DFT results

AlInN2 (P3m1) by DFT-PBEsol -> density 5.463 g/cm³, mean distance to the nearest neighbour 1.953 Å, lattice constant a 3.307 Å, lattice constant c 5.449 Å, mean distance from In to its 4 nearest neighbours 2.115 Å
PdPtAs4 (P-1), 1 + 1 superlattice by DFT-PBEsol -> density 8.554 g/cm³, mean distance to the nearest neighbour 2.422 Å, lattice constant a 4.693 Å, lattice constant b 4.725 Å, lattice constant c 6.149 Å, mean distance from Pd to its 4 nearest neighbours 2.422 Å
AsSI (Pnma) by PBE+D3(BJ) -> density 4.907 g/cm³, mean distance to the nearest neighbour 2.508 Å, lattice constant a 8.310 Å, lattice constant b 3.836 Å, lattice constant c 9.932 Å, mean distance from As to its 3 nearest neighbours 2.459 Å
FeCo2BSn (P4/mmm) by DFT-PBE -> density 8.633 g/cm³, mean distance to the nearest neighbour 2.097 Å, lattice constant a 3.865 Å, lattice constant c 3.904 Å, mean distance from B to its 6 nearest neighbours 1.939 Å
CoPd3SeSTe2 (P3m1), 1 + 1 superlattice by DFT-PBE -> density 8.164 g/cm³, mean distance to the nearest neighbour 2.612 Å, lattice constant a 3.918 Å, lattice constant c 11.39 Å, mean distance from Se to its 6 nearest neighbours 2.694 Å, mean distance from S to its 6 nearest neighbours 2.632 Å
2H-GaCuO2 by DFT-PBEsol -> density 6.271 g/cm³, mean distance to the nearest neighbour 1.882 Å, lattice constant a 2.974 Å, lattice constant c 11.43 Å, mean distance from Ga to its 6 nearest neighbours 1.993 Å [experiment: GaCuO2 (R-3m): density 6.034 g/cm³ (X-ray)]
TiNbSrBaO6 (P4mm), 1 + 1 superlattice by DFT-PBEsol -> density 5.995 g/cm³, mean distance to the nearest neighbour 2.142 Å, lattice constant a 4.001 Å, lattice constant c 7.989 Å, mean distance from Sr to its 12 nearest neighbours 2.802 Å, mean distance from Ba to its 12 nearest neighbours 2.856 Å
ZrHfS4 (P-3m1), 2 + 2 superlattice by PBE+D3(BJ) -> density 5.088 g/cm³, mean distance to the nearest neighbour 2.546 Å, lattice constant a 3.616 Å, lattice constant c 22.94 Å, mean distance from Zr to its 6 nearest neighbours 2.553 Å, mean distance from Hf to its 6 nearest neighbours 2.540 Å
MoCr (Cmmm), 3 + 3 superlattice by DFT-PBEsol -> density 9.184 g/cm³, mean distance to the nearest neighbour 2.486 Å, lattice constant a 3.015 Å, lattice constant b 4.271 Å, lattice constant c 12.46 Å, mean distance from Cr to its 8 nearest neighbours 2.531 Å
La4Sb2F4BrCl (Pmm2), 2 + 2 superlattice by DFT-PBE -> density 5.970 g/cm³, mean distance to the nearest neighbour 2.760 Å, lattice constant a 4.368 Å, lattice constant b 17.51 Å, lattice constant c 7.204 Å, mean distance from Cl to its 9 nearest neighbours 3.146 Å
H2CaCdO2Cl2 (P3m1), 3 + 3 superlattice by DFT-r2SCAN -> density 3.453 g/cm³, mean distance to the nearest neighbour 1.730 Å, lattice constant a 3.781 Å, lattice constant c 30.01 Å, mean distance from Cd to its 3 nearest neighbours 2.295 Å, mean distance from Ca to its 3 nearest neighbours 2.309 Å
MoWB4 (P-6m2), 2 + 2 superlattice by DFT-PBEsol -> density 9.865 g/cm³, mean distance to the nearest neighbour 1.934 Å, lattice constant a 3.005 Å, lattice constant c 13.91 Å, mean distance from W to its 10 nearest neighbours 2.336 Å, mean distance from Mo to its 10 nearest neighbours 2.330 Å
W2Mo2SeTe7 (Pm), 1 + 1 superlattice by rev-vdW-DF2 -> density 8.537 g/cm³, mean distance to the nearest neighbour 2.688 Å, lattice constant a 6.069 Å, lattice constant b 3.505 Å, lattice constant c 14.00 Å, β of the conventional cell 90.03 °
SnPbGeSi (P-4m2), 2 + 2 superlattice by DFT-PBEsol -> density 6.109 g/cm³, mean distance to the nearest neighbour 2.646 Å, lattice constant a 4.340 Å, lattice constant c 12.31 Å, mean distance from Sn to its 4 nearest neighbours 2.636 Å, mean distance from Pb to its 4 nearest neighbours 2.686 Å
AlAsS2Se2 (P-4) by PBE+D3(BJ) -> density 3.464 g/cm³, mean distance to the nearest neighbour 2.290 Å, lattice constant a 6.102 Å, lattice constant c 8.342 Å, mean distance from As to its 4 nearest neighbours 2.307 Å
Rh2Pt3CoFe2 (Pmm2) by DFT-PBE -> density 14.34 g/cm³, mean distance to the nearest neighbour 2.667 Å, lattice constant a 3.786 Å, lattice constant b 3.849 Å, lattice constant c 7.642 Å, mean distance from Rh to its 12 nearest neighbours 2.705 Å
NiTc (P4/mmm), 1 + 1 superlattice by DFT-PBE -> density 10.33 g/cm³, mean distance to the nearest neighbour 2.566 Å, lattice constant a 2.566 Å, lattice constant c 3.825 Å, mean distance from Tc to its 12 nearest neighbours 2.613 Å, mean distance from Ni to its 12 nearest neighbours 2.613 Å
Cd2ZnMgO4 (P4/mmm), 1 + 1 superlattice by DFT-PBEsol -> density 6.773 g/cm³, mean distance to the nearest neighbour 2.262 Å, lattice constant a 4.529 Å, lattice constant c 4.525 Å, mean distance from Zn to its 6 nearest neighbours 2.264 Å, mean distance from Mg to its 6 nearest neighbours 2.264 Å
Ni2BaAsP (Cmmm), 1 + 1 superlattice by DFT-PBE -> density 6.074 g/cm³, mean distance to the nearest neighbour 2.495 Å, lattice constant a 5.671 Å, lattice constant b 11.73 Å, lattice constant c 5.928 Å, mean distance from P to its 4 nearest neighbours 2.227 Å
NiVPt (P4/nmm), 1 + 1 superlattice by DFT-PBEsol -> density 11.68 g/cm³, mean distance to the nearest neighbour 2.390 Å, lattice constant a 4.019 Å, lattice constant c 5.365 Å, mean distance from Pt to its 4 nearest neighbours 2.509 Å, mean distance from V to its 4 nearest neighbours 2.330 Å
AlAs by DFT-PBE -> density 3.594 g/cm³, mean distance to the nearest neighbour 2.482 Å, lattice constant a 5.732 Å, mean distance from As to its 4 nearest neighbours 2.482 Å [experiment: density 3.79 g/cm³ (298 K), a = 5.662 Å (sphalerite, 298 K)]
SnGe3S2TeSe (Pm), 2 + 2 superlattice by rev-vdW-DF2 -> density 5.125 g/cm³, mean distance to the nearest neighbour 2.530 Å, lattice constant a 4.414 Å, lattice constant b 3.956 Å, lattice constant c 22.53 Å, β of the conventional cell 90.47 °
AuAg2As (Cmcm) by DFT-PBE -> density 9.638 g/cm³, mean distance to the nearest neighbour 2.559 Å, lattice constant a 8.150 Å, lattice constant b 5.563 Å, lattice constant c 7.413 Å, mean distance from Ag to its 15 nearest neighbours 3.376 Å
Pb2TeSe (P4/nmm) by DFT-PBEsol -> density 8.318 g/cm³, mean distance to the nearest neighbour 3.064 Å, lattice constant a 4.444 Å, lattice constant c 12.56 Å, mean distance from Te to its 6 nearest neighbours 3.176 Å